Calculated properties

tetragonal ErB2C2 (P4/mbm)
functional: r2SCAN meta-GGA
bulk modulus K: 192 GPa

monoclinic Ca4BiAsBr2 (P2/m)
functional: r2SCAN+rVV10
unsigned quadrupole coupling constant (QCC) of As: 32.5 MHz
frequency of the uppermost As NQR line: 17.2 MHz

K3CeSc3Se8 (R-3m)
functional: r2SCAN meta-GGA
r2SCAN E_g w/o SOC: 1.03 eV

orthorhombic LaZrGa3 (Cmcm)
functional: r2SCAN meta-GGA
volume-normalised absorption cross-section of a small spherical particle in water over 400–700 nm: 14 μm²/μm³
volume-normalised absorption cross-section of a small spherical particle in water over 700–1350 nm: 5.3 μm²/μm³

rhombohedral BaNi4As2 (R-3m)
functional: r2SCAN meta-GGA
unsigned quadrupole coupling constant (QCC) of As: 53.1 MHz
frequency of the uppermost As NQR line: 26.6 MHz

orthorhombic Fe2CoRhP2 (Pmc21)
functional: r2SCAN meta-GGA
Drude plasma frequency: 1.93 eV
RMS Fermi velocity: 1.82 ×10⁵ m/s
ρ_0λ product: 27.1 ×10⁻¹⁶ Ω m²
plasma frequency along the direction where it is lowest: 1.51 eV
plasma frequency along the direction where it is highest: 2.30 eV
product of resistivity and electron mean free path along the most favourable axis: 18.8 ×10⁻¹⁶ Ω m²

orthorhombic CaNiZn (Imma)
functional: r2SCAN meta-GGA
unsigned quadrupole coupling constant (QCC) of Ni: 11.0 MHz
frequency of the uppermost Ni NQR line: 6.03 MHz
principal EFG component V_zz at the Zn site: 4.77 ×10²¹ V/m²
quadrupole asymmetry parameter for zinc: 0.94
unsigned quadrupole coupling constant (QCC) of Zn: 14.1 MHz
frequency of the uppermost Zn NQR line: 3.76 MHz

monoclinic Ba2PtSi (P21/m)
functional: r2SCAN meta-GGA
average net Bader charge per Ba atom: 1.16 e
average net Bader charge per Pt atom: -1.77 e
average net Bader charge per Si atom: -0.54 e

K6SnBr8 (R-3)
functional: r2SCAN + SOC
hole-band spin splitting: 0.00 meV
coefficient α of the SOC-induced valence-band spin splitting: 0.00 eV Å
spin-splitting energy ΔE (CB): 0.00 meV
k-linear conduction-band spin-splitting coefficient: 0.00 eV Å

hexagonal CaPtZn (P-62m)
functional: r2SCAN meta-GGA
real permittivity ε′ at 633 nm: -11
imaginary dielectric function ε_2(633 nm): 18

tetragonal AgAlGeTe4 (I-4)
functional: r2SCAN+rVV10
hydrostatic pressure coefficient of the energy gap: -98.3 meV/GPa
calculated band gap volume deformation potential: 3.33 eV
calculated direct band gap deformation potential ∂E_g,dir/∂ln V: -1.40 eV
hydrostatic bulk modulus: 33.9 GPa

γ-Ba4Ta2O9 (P63/m)
functional: r2SCAN meta-GGA
shear modulus: 34.8 GPa
Young's modulus: 91.4 GPa
Poisson's ratio: 0.32
density: 6.59 g/cm^3
hydrostatic bulk modulus: 81.0 GPa
universal elastic anisotropy index: 0.09

Y3Ni4Ga4 (Immm)
functional: r2SCAN meta-GGA
shortest Ni–Ni bond length: 2.34 angstrom
Ni–Ga nearest-neighbor distance: 2.36 angstrom
Y–Ni nearest-neighbor distance: 3.01 angstrom

monoclinic SrSF (C2/m)
functional: r2SCAN meta-GGA
bulk modulus K: 51 GPa

CuSbF7 (Imma)
functional: r2SCAN+U
copper 3d occupation number per atom: 9.1
Cu 3d-band center vs. VBM (occupied states): -2.30 eV
antimony 5s occupation number per atom: 0.6
Sb 5s-band center vs. VBM (occupied states): -7.89 eV
antimony 5p occupation number per atom: 0.8
Sb 5p-band center vs. VBM (occupied states): -4.61 eV

cubic Cu9S8 (Fm-3m)
functional: r2SCAN meta-GGA
Bader volume averaged over Cu sites: 12.0 Å³
Bader volume averaged over S sites: 21.7 Å³